Simulation summary

r²SCAN run on amorphous In-Ga-Zn oxide (In:Ga:Zn = 1:2:1), O atom (bonded to 3 In and 1 Ga; 3.85 Å from the defect) at an O vacancy (charge 0; the missing O was bonded to 1 In and 2 Zn; nearest metals Zn at 1.6 Å, In at 1.6 Å, Zn at 1.9 Å, Ga at 3.4 Å and Ga at 3.6 Å) (remark: such values missed their lab check; a learned potential made the glass) finished: C_Q (e²qQ/h) of ¹⁷O = 2.54 MHz, η (EFG) = 0.55
LAK on r2SCAN geometries run on amorphous In-Ga-Zn-O (In:Ga:Zn = 2:1:3), O atom (bonded to 3 In and 1 Ga; to 3 In without the defect; 3.11 Å from the defect) at interstitial H (charge -1; as a hydroxyl; nearest metals Zn at 2.5 Å, In at 2.5 Å, Zn at 2.5 Å, Zn at 2.6 Å and In at 2.7 Å) (remark: such values missed their lab check; a learned potential made the glass; it may ionize in a larger cell; metals trap two of the electrons, and in HSE06 such forms are almost never as stable as charge +1) finished: C_Q (e²qQ/h) of ¹⁷O = -2.00 MHz
LAK on r2SCAN geometries run on In-Zn-O in the amorphous phase (In:Zn at. ratio 5:1), O atom (bonded to 3 In; 3.13 Å from the defect) at an O vacancy holding one H (charge -1; as H on metal; the missing O was bonded to 3 In; nearest metals In at 1.9 Å, In at 2.0 Å, In at 3.4 Å, In at 3.5 Å and Zn at 3.5 Å) (remark: such values missed their lab check; a learned potential made the glass; it may ionize in a larger cell; metals trap two of the electrons, and in HSE06 such forms are almost never as stable as charge +1) finished: C_Q (e²qQ/h) of ¹⁷O = 4.71 MHz
r²SCAN run on In-Ga-O in the amorphous phase (In:Ga at. ratio 3:1), O atom (bonded to 2 In and 1 Ga; 2.50 Å from the defect) at interstitial H (charge -1; as a hydroxyl; nearest metals In at 2.5 Å, Ga at 2.7 Å, In at 2.8 Å, In at 2.8 Å and In at 3.1 Å) (remark: such values missed their lab check; a learned potential made the glass; metals trap two of the electrons, and in HSE06 such forms are almost never as stable as charge +1) finished: C_Q (e²qQ/h) of ¹⁷O = 4.20 MHz, η (EFG) = 0.26